Task: estimate the DFT-HSE06 result for a near-interface V_Al in a pseudomorphic Al0.25Ga0.75N/GaN(0001) heterostructure (in Al0.25Ga0.75N, 6.1 Å from interface 2 (GaN (000-1), N face, against Al0.25Ga0.75N), 4 N neighbours) (remark: one site in one model; this method missed its lab check; includes rebonding).
Answer: defect level above the GaN VBM for a change of charge from -2 to -3 with atoms frozen in the initial-state geometry 2.84 eV, relaxation energy after the vertical transition from charge -2 to -3 0.79 eV, defect level above the GaN VBM for a change of charge from -3 to -2 with atoms frozen in the initial-state geometry 1.45 eV, relaxation energy after the vertical transition from charge -3 to -2 0.60 eV and offset ΔQ of the potential energy minima in the configuration coordinate diagram, -2/-3 2.9 amu^½ Å

Q: What does DFT-HSE06 give for interstitial O near the interface of SiO2 on the polar faces of GaN (0.8 Å into the amorphous SiO2 from interface 1, the Ga face, (0001), of GaN against SiO2, bonded to 2 Ga + 1 Si at charge +1, bonded to 1 Ga + 1 Si at charge -2) (remark: one site in one model; a metastable level; the defect moves or rebonds away from this site; this method missed its lab check; includes rebonding)?
A: The defect level above the GaN VBM for a change of charge from -1 to -2 with atoms frozen in the initial-state geometry is 3.42 eV, the relaxation energy after the vertical transition from charge -1 to -2 is 1.50 eV, the defect level above the GaN VBM for a change of charge from -2 to -1 with atoms frozen in the initial-state geometry is 0.75 eV, the relaxation energy after the vertical transition from charge -2 to -1 is 1.18 eV and the offset ΔQ of the potential energy minima in the configuration coordinate diagram, -1/-2 is 14.6 amu^½ Å.

Task: estimate the DFT-HSE06 result for Ga vacancy (V_Ga) near the heterojunction of pseudomorphic Al0.5Ga0.5N with GaN(0001) (4.1 Å from interface 1 toward the Al0.5Ga0.5N interior, Ga-face ((0001)) GaN abutting Al0.5Ga0.5N, 4 N neighbour shell) (remark: one site in one model; a metastable level; a broken-symmetry spin state; this method missed its lab check).
Answer: defect level above the GaN VBM for a change of charge from +1 to 0 with atoms frozen in the initial-state geometry 1.04 eV, relaxation energy after the vertical transition from charge +1 to 0 0.38 eV, defect level above the GaN VBM for a change of charge from 0 to +1 with atoms frozen in the initial-state geometry 0.29 eV, relaxation energy after the vertical transition from charge 0 to +1 0.37 eV and offset ΔQ of the potential energy minima in the configuration coordinate diagram, +1/0 1.3 amu^½ Å

Task: estimate the DFT-HSE06 result for an N vacancy near the interface of Al2SiO5 on GaN(0001) (0.8 Å into the GaN from interface 2, the N face, (000-1), of GaN against Al2SiO5, at a site bonded to 3 Ga + 1 Si) (remark: one site in one model; a metastable level; includes a wider rearrangement of the stack; this method missed its lab check).
Answer: defect level above the GaN VBM for a change of charge from +3 to +2 with atoms frozen in the initial-state geometry 1.94 eV, relaxation energy after the vertical transition from charge +3 to +2 1.14 eV, defect level above the GaN VBM for a change of charge from +2 to +3 with atoms frozen in the initial-state geometry -0.23 eV, relaxation energy after the vertical transition from charge +2 to +3 1.03 eV and offset ΔQ of the potential energy minima in the configuration coordinate diagram, +3/+2 4.1 amu^½ Å